First-principles data

1. Bi-for-Pd substitution in amorphous Pd78Cu6Si16, averaged over sites: RPBE on r2SCAN geometries (remark: not checked against measurements; a learned potential made the glass; only 2 sites gave a value; sites were chosen for an easy hop of the host's atom) energy gained on bringing a Pd vacancy from far away to a neighbouring site 0.26 eV, energy barrier for hopping into an adjacent Pd vacancy 0.45 eV
2. Hg-for-Pd substitution in amorphous Pd78Cu6Si16, averaged over sites: PBEsol on r2SCAN geometries (remark: not checked against measurements; a learned potential made the glass; sites were chosen for an easy hop of the host's atom) energy gained on bringing a Pd vacancy from far away to a neighbouring site 0.21 eV